Simulation summary

Q: What does r2SCAN give for TaIr₃In₂ in P4/mmm, #123?
A: The Fermi-level DOS projected onto Ta 5d orbitals (per eV per Ta atom) is 1.32, the Fermi-level DOS projected onto Ir 5d orbitals (per eV per Ir atom) is 0.44, the Fermi-level DOS projected onto In 5s orbitals (per eV per In atom) is 0.037 and the Fermi-level DOS projected onto In 5p orbitals (per eV per In atom) is 0.14.

Task: estimate the r2SCAN result for Y₆MgIn₃ in P2₁/m, #11.
Answer: Fermi-level DOS projected onto Y 4d orbitals (per eV per Y atom) 0.94, Fermi-level DOS projected onto In 5s orbitals (per eV per In atom) 0.016 and Fermi-level DOS projected onto In 5p orbitals (per eV per In atom) 0.33

Q: What does r2SCAN give for TaNi₄Ga₃ in R3̄m, #166?
A: The Fermi-level DOS projected onto Ta 5d orbitals (per eV per Ta atom) is 0.98, the Fermi-level DOS projected onto Ni 3d orbitals (per eV per Ni atom) is 0.53, the Fermi-level DOS projected onto Ga 4s orbitals (per eV per Ga atom) is 0.037 and the Fermi-level DOS projected onto Ga 4p orbitals (per eV per Ga atom) is 0.26.

Task: estimate the r2SCAN result for WMo₂MnB₄ in Amm2, #38.
Answer: Fermi-level DOS projected onto W 5d orbitals (per eV per W atom) 0.60, Fermi-level DOS projected onto Mo 4d orbitals (per eV per Mo atom) 0.63, Fermi-level DOS projected onto Mn 3d orbitals (per eV per Mn atom) 0.62 and Fermi-level DOS projected onto B 2p orbitals (per eV per B atom) 0.095

Q: What does r2SCAN give for Ba2Sr in Cm?
A: The Fermi-level DOS projected onto Ba 5d orbitals (per eV per Ba atom) is 0.38 and the Fermi-level DOS projected onto Sr 4d orbitals (per eV per Sr atom) is 0.25.

Task: estimate the r2SCAN result for Ni6Pd5Pt in Immm.
Answer: Fermi-level DOS projected onto Ni 3d orbitals (per eV per Ni atom) 1.65, Fermi-level DOS projected onto Pd 4d orbitals (per eV per Pd atom) 0.61 and Fermi-level DOS projected onto Pt 5d orbitals (per eV per Pt atom) 0.60

Task: estimate the r2SCAN result for RhPt₅ in P4/mmm, #123.
Answer: Fermi-level DOS projected onto Rh 4d orbitals (per eV per Rh atom) 1.55 and Fermi-level DOS projected onto Pt 5d orbitals (per eV per Pt atom) 1.38

Q: What does r2SCAN give for YCr₂Fe₁₀ in Immm, #71?
A: The Fermi-level DOS projected onto Y 4d orbitals (per eV per Y atom) is 0.26, the Fermi-level DOS projected onto Cr 3d orbitals (per eV per Cr atom) is 0.62 and the Fermi-level DOS projected onto Fe 3d orbitals (per eV per Fe atom) is 0.38.

Q: What does r2SCAN+rVV10 give for Ca2RhBi2 in C2/m?
A: The Fermi-level DOS projected onto Ca 3d orbitals (per eV per Ca atom) is 0.35, the Fermi-level DOS projected onto Rh 4d orbitals (per eV per Rh atom) is 0.83, the Fermi-level DOS projected onto Bi 6s orbitals (per eV per Bi atom) is 0.038 and the Fermi-level DOS projected onto Bi 6p orbitals (per eV per Bi atom) is 0.51.

Q: What does r2SCAN give for HfMnRu2 in Fm-3m?
A: The Fermi-level DOS projected onto Hf 5d orbitals (per eV per Hf atom) is 0.33, the Fermi-level DOS projected onto Mn 3d orbitals (per eV per Mn atom) is 0.39 and the Fermi-level DOS projected onto Ru 4d orbitals (per eV per Ru atom) is 0.69.

Task: estimate the r2SCAN result for DyRhIn in P6̄2m, #189.
Answer: Fermi-level DOS projected onto Dy 5d orbitals (per eV per Dy atom) 0.62, Fermi-level DOS projected onto Rh 4d orbitals (per eV per Rh atom) 0.42, Fermi-level DOS projected onto In 5s orbitals (per eV per In atom) 0.038 and Fermi-level DOS projected onto In 5p orbitals (per eV per In atom) 0.54

Q: What does r2SCAN give for Sc₂Pt₃Cu₂ in C2/m, #12?
A: The Fermi-level DOS projected onto Sc 3d orbitals (per eV per Sc atom) is 0.49, the Fermi-level DOS projected onto Pt 5d orbitals (per eV per Pt atom) is 0.21 and the Fermi-level DOS projected onto Cu 3d orbitals (per eV per Cu atom) is 0.11.

Q: What does r2SCAN give for La₂Ru in Pnma, #62?
A: The Fermi-level DOS projected onto La 5d orbitals (per eV per La atom) is 0.56, the Fermi-level DOS projected onto La 4f orbitals (per eV per La atom) is 0.042 and the Fermi-level DOS projected onto Ru 4d orbitals (per eV per Ru atom) is 0.27.

Q: What does r2SCAN give for ScAuAs2 in P4/nmm?
A: The Fermi-level DOS projected onto Sc 3d orbitals (per eV per Sc atom) is 0.27, the Fermi-level DOS projected onto Au 5d orbitals (per eV per Au atom) is 0.10, the Fermi-level DOS projected onto As 4s orbitals (per eV per As atom) is 0.025 and the Fermi-level DOS projected onto As 4p orbitals (per eV per As atom) is 0.40.

Q: What does r2SCAN give for La₂Mg₂Co in P4/mmm, #123?
A: The Fermi-level DOS projected onto La 5d orbitals (per eV per La atom) is 1.03, the Fermi-level DOS projected onto La 4f orbitals (per eV per La atom) is 0.10 and the Fermi-level DOS projected onto Co 3d orbitals (per eV per Co atom) is 0.37.

Task: estimate the r2SCAN+rVV10 result for La5Ru2Te2 in Cmce.
Answer: Fermi-level DOS projected onto La 5d orbitals (per eV per La atom) 0.87, Fermi-level DOS projected onto La 4f orbitals (per eV per La atom) 0.096, Fermi-level DOS projected onto Ru 4d orbitals (per eV per Ru atom) 0.40, Fermi-level DOS projected onto Te 5s orbitals (per eV per Te atom) 0.017 and Fermi-level DOS projected onto Te 5p orbitals (per eV per Te atom) 0.12

Task: estimate the r2SCAN result for La₃Rh₇Ir₂ in R3̄m, #166.
Answer: Fermi-level DOS projected onto La 5d orbitals (per eV per La atom) 0.34, Fermi-level DOS projected onto La 4f orbitals (per eV per La atom) 0.066, Fermi-level DOS projected onto Rh 4d orbitals (per eV per Rh atom) 0.97 and Fermi-level DOS projected onto Ir 5d orbitals (per eV per Ir atom) 1.58

Q: What does r2SCAN give for BaRhGa₄ in Pmma, #51?
A: The Fermi-level DOS projected onto Ba 5d orbitals (per eV per Ba atom) is 0.34, the Fermi-level DOS projected onto Rh 4d orbitals (per eV per Rh atom) is 0.37, the Fermi-level DOS projected onto Ga 4s orbitals (per eV per Ga atom) is 0.044 and the Fermi-level DOS projected onto Ga 4p orbitals (per eV per Ga atom) is 0.28.

Q: What does r2SCAN give for La4ZnGa3 in I4/mmm?
A: The Fermi-level DOS projected onto La 5d orbitals (per eV per La atom) is 1.09, the Fermi-level DOS projected onto La 4f orbitals (per eV per La atom) is 0.11, the Fermi-level DOS projected onto Zn 3d orbitals (per eV per Zn atom) is 0.014, the Fermi-level DOS projected onto Ga 4s orbitals (per eV per Ga atom) is 0.036 and the Fermi-level DOS projected onto Ga 4p orbitals (per eV per Ga atom) is 0.49.

Q: What does r2SCAN give for La₉Ru₄In₅ in I4/mmm, #139?
A: The Fermi-level DOS projected onto La 5d orbitals (per eV per La atom) is 0.68, the Fermi-level DOS projected onto La 4f orbitals (per eV per La atom) is 0.078, the Fermi-level DOS projected onto Ru 4d orbitals (per eV per Ru atom) is 0.56, the Fermi-level DOS projected onto In 5s orbitals (per eV per In atom) is 0.018 and the Fermi-level DOS projected onto In 5p orbitals (per eV per In atom) is 0.47.

Task: estimate the r2SCAN result for Hf₂Ni₉Cu in P4/mmm, #123.
Answer: Fermi-level DOS projected onto Hf 5d orbitals (per eV per Hf atom) 0.24, Fermi-level DOS projected onto Ni 3d orbitals (per eV per Ni atom) 0.53 and Fermi-level DOS projected onto Cu 3d orbitals (per eV per Cu atom) 0.34

Task: estimate the r2SCAN+U result for ordered Sr₂.₅Ca₁.₅Mn₃FeO₁₂ in Pm, #6.
Answer: Fermi-level DOS projected onto Sr 4d orbitals (per eV per Sr atom) 0.003, Fermi-level DOS projected onto Ca 3d orbitals (per eV per Ca atom) 0.003, Fermi-level DOS projected onto Mn 3d orbitals (per eV per Mn atom) 0.028, Fermi-level DOS projected onto Fe 3d orbitals (per eV per Fe atom) 0.14 and Fermi-level DOS projected onto O 2p orbitals (per eV per O atom) 0.081

Q: What does r2SCAN give for Y₃AlSi₃ in Cmcm, #63?
A: The Fermi-level DOS projected onto Y 4d orbitals (per eV per Y atom) is 0.73, the Fermi-level DOS projected onto Al 3p orbitals (per eV per Al atom) is 0.15 and the Fermi-level DOS projected onto Si 3p orbitals (per eV per Si atom) is 0.19.

Task: estimate the r2SCAN result for Sc₃Rh₃GeAs₂ in P6̄2m, #189.
Answer: Fermi-level DOS projected onto Sc 3d orbitals (per eV per Sc atom) 0.60, Fermi-level DOS projected onto Rh 4d orbitals (per eV per Rh atom) 0.72, Fermi-level DOS projected onto Ge 4s orbitals (per eV per Ge atom) 0.027, Fermi-level DOS projected onto Ge 4p orbitals (per eV per Ge atom) 0.32, Fermi-level DOS projected onto As 4s orbitals (per eV per As atom) 0.026 and Fermi-level DOS projected onto As 4p orbitals (per eV per As atom) 0.15

Task: estimate the r2SCAN result for Mg₃Pt₂Au in P4/mmm, #123.
Answer: Fermi-level DOS projected onto Pt 5d orbitals (per eV per Pt atom) 0.14 and Fermi-level DOS projected onto Au 5d orbitals (per eV per Au atom) 0.054

Q: What does r2SCAN give for Au₅In₂Ga in P1, #1?
A: The Fermi-level DOS projected onto Au 5d orbitals (per eV per Au atom) is 0.086, the Fermi-level DOS projected onto In 5s orbitals (per eV per In atom) is 0.15, the Fermi-level DOS projected onto In 5p orbitals (per eV per In atom) is 0.36, the Fermi-level DOS projected onto Ga 4s orbitals (per eV per Ga atom) is 0.13 and the Fermi-level DOS projected onto Ga 4p orbitals (per eV per Ga atom) is 0.35.

Task: estimate the r2SCAN+U result for Ba₂FeSnO₆ in Fm3̄m, #225.
Answer: Fermi-level DOS projected onto Ba 5d orbitals (per eV per Ba atom) 0.003, Fermi-level DOS projected onto Fe 3d orbitals (per eV per Fe atom) 0.29, Fermi-level DOS projected onto Sn 5s orbitals (per eV per Sn atom) 0.002, Fermi-level DOS projected onto Sn 5p orbitals (per eV per Sn atom) 0.030 and Fermi-level DOS projected onto O 2p orbitals (per eV per O atom) 0.27

Q: What does r2SCAN give for Y₂Pd₃Cu₂ in C2/m, #12?
A: The Fermi-level DOS projected onto Y 4d orbitals (per eV per Y atom) is 0.56, the Fermi-level DOS projected onto Pd 4d orbitals (per eV per Pd atom) is 0.18 and the Fermi-level DOS projected onto Cu 3d orbitals (per eV per Cu atom) is 0.091.

Task: estimate the r2SCAN result for Tl2Cr2VSe6 in C2/m.
Answer: Fermi-level DOS projected onto Tl 6s orbitals (per eV per Tl atom) 0.059, Fermi-level DOS projected onto Tl 6p orbitals (per eV per Tl atom) 0.025, Fermi-level DOS projected onto Cr 3d orbitals (per eV per Cr atom) 0.13, Fermi-level DOS projected onto V 3d orbitals (per eV per V atom) 0.95 and Fermi-level DOS projected onto Se 4p orbitals (per eV per Se atom) 0.29

Task: estimate the r2SCAN result for Ta₆NbAl in Cmmm, #65.
Answer: Fermi-level DOS projected onto Ta 5d orbitals (per eV per Ta atom) 0.99, Fermi-level DOS projected onto Nb 4d orbitals (per eV per Nb atom) 0.86 and Fermi-level DOS projected onto Al 3p orbitals (per eV per Al atom) 0.27

Q: What does r2SCAN give for LaRhIrGa₂ in I4̄m2, #119?
A: The Fermi-level DOS projected onto La 5d orbitals (per eV per La atom) is 0.68, the Fermi-level DOS projected onto La 4f orbitals (per eV per La atom) is 0.073, the Fermi-level DOS projected onto Rh 4d orbitals (per eV per Rh atom) is 0.22, the Fermi-level DOS projected onto Ir 5d orbitals (per eV per Ir atom) is 0.27, the Fermi-level DOS projected onto Ga 4s orbitals (per eV per Ga atom) is 0.049 and the Fermi-level DOS projected onto Ga 4p orbitals (per eV per Ga atom) is 0.31.

Task: estimate the r2SCAN result for KNa₂Hg₄ in I4/mmm, #139.
Answer: Fermi-level DOS projected onto Hg 5d orbitals (per eV per Hg atom) 0.005